First-principles data

Q: What does HSEsol give for RbTlPb2F6 (P4mm)?
A: The calculated energy gap is 3.54 eV.

Q: What does r2SCAN give for A15 tantalum?
A: The total magnetic moment per atom is 0.00 μB/atom.